| formula | space group | case | theory | remark | result |
|---|---|---|---|---|---|
| hexagonal GaCuU(10-10) slab | P6_3/mmc, No. 194 | film thickness 7.9 Å | r2SCAN meta-GGA | - | E_vac − EF 4.63 eV |
| tetragonal InZn4Ni5 | P4/mmm, No. 123 | neutral point defect v_Ni (site 3 of 3), 40-atom simulation cell, with respect to the elemental phases | r2SCAN meta-GGA | - | ΔEf 0.36 eV |
| tetragonal SnV7(100) slab | I4/mmm, No. 139 | film thickness 4.3 Å | r2SCAN+SOC | - | E_vac − EF 4.34 eV |
| MnFeNiGa | F-43m | (110) surface, 8.0 Å film | TM | doubtful | E_vac − EF 4.74 eV |
| rhombohedral Bi2AlGa | R3m, No. 160 | - | MS-PBEl | doubtful: the k-mesh, or the interpolation on it, may be too coarse | density of states within about 0.4 eV of the Fermi energy 0.096 states/eV per atom |
| BiGaO3 | Pmc21 | (010) surface, 17.6 Å film | HSE06 hybrid DFT | - | surface energy per unit area 0.99 J m-2 |
| orthorhombic Zr4Hf2Si3 | Amm2, No. 38 | - | HSE06 hybrid DFT | - | calculated VBM–CBM gap 0.00 eV |
| tetragonal Bi5SnIn2Ni4 | P-42m, No. 111 | - | HSE06 hybrid DFT | - | density of states within about 0.4 eV of the Fermi energy 0.420 states/eV per atom; E_mix (ref. Ni2InSn3 and Ni2InBi3, both P42/mcm) 23.50 meV/atom |